Computed values

Calculations on a neutral rhodium vacancy defect in Mg<sub>2</sub>HfZrRh<sub>4</sub> [#123] (pure-element reservoirs, 32-atom supercell) with PET-OMat-S (machine-learned potential) yield a defect formation enthalpy ΔH<sub>f</sub> of 2.33 eV. Calculations on silver replacing molybdenum in Cr3Si-type Mo<sub>3</sub>Al (substitution level 1/24) with PBEsol yield an energy of substitution of 2.48 eV. With HSE06, we obtain for a thin (010)-oriented layer of Au<sub>6</sub>Ag<sub>5</sub>Sn (t<sub>film</sub> ≈ 9 Å, surface ∥ parent {11-20}_hex) a density of states within about 0.2 eV of the Fermi energy of 0.258 states/eV per atom. Calculations on a (0001)-oriented surface of Ti<sub>8</sub>Ta<sub>6</sub>Al [#148] (slab thickness = 11.2 Å) with r2SCAN yield a density of states within about 0.2 eV of the Fermi energy of 1.324 states/eV per atom. With SevenNet-l3i5 (machine-learned potential), we obtain for Mg2Si3O8 [C2/m] a mean atomic volume of 9.3 Å3/atom. With DD-RSH-CAM, we obtain for nitrogen replacing sulfur in MgCu<sub>2</sub>SiS<sub>2</sub>Se<sub>2</sub> [#5] (substitution level 1/8) a calculated energy separation between the highest filled and lowest empty states of 1.997 eV, a net spin magnetisation per cell of 1 μ_B and a largest single-site spin moment (m<sub>max</sub>) of 0.821 μ_B. Calculations on La substituting for Sc in ScAgZn2 [Fm-3m] (1 in 8) with optB88-vdW yield a density of states within about 0.4 eV of the Fermi energy of 0.431 states/eV per atom. Calculations on Bi<sub>2</sub>PoSe<sub>2</sub> [#160] with r²SCAN+D3(BJ) yield a ΔE<sub>f</sub> of -0.36 eV atom⁻¹.